Simulation summary

According to N12, SnPb6O8 (Fm-3m) has a bulk modulus K of 89 GPa. At the PBEsol level, BiGaMg2O6 (R3) shows a bulk modulus K of 155 GPa. At the PBEsol level, Ti2Hf2N (Cmmm) shows a bulk modulus K of 151 GPa. According to MACE-MPA-0 (machine-learned potential), LuBiH2O2S2 (Pm) has a bulk modulus K of 48 GPa. At the PET-MAD-S 1.6 (machine-learned potential) level, GaIn2Zn2Ge (P1) (remark: doubtful) shows a bulk modulus K of 48 GPa. According to PET-OMAD-S (machine-learned potential), Hf3NiP (Cmcm) has a bulk modulus K of 137 GPa. At the PET-OMat-S (machine-learned potential) level, NiCr5 (Cmmm) shows a bulk modulus K of 164 GPa. According to PET-OMat-S (machine-learned potential), Sn3PdPt2LaCa2 (Amm2) has a bulk modulus K of 78 GPa. At the LDA level, MnFe2Al (P4/mmm) shows a bulk modulus K of 202 GPa. According to PET-OMat-S (machine-learned potential), Fe3Se2 (Cmcm) has a bulk modulus K of 62 GPa. According to MACE-MPA-0 (machine-learned potential), ZrIr8 (I4/mmm) has a bulk modulus K of 349 GPa. At the MACE-MPA-0 (machine-learned potential) level, Li4Y3Ge4 (Immm) shows a bulk modulus K of 62 GPa. According to PBEsol, Cu3Ag2 (R-3m) has a bulk modulus K of 141 GPa. According to rVV10, C26H12F6P2S4 (P-1) has a bulk modulus K of 14 GPa. At the MACE-MPA-0 (machine-learned potential) level, Al5Te6 (C2/m) shows a bulk modulus K of 38 GPa. According to PET-OMat-S (machine-learned potential), Hg6PbZnSe8 (Pm) has a bulk modulus K of 40 GPa.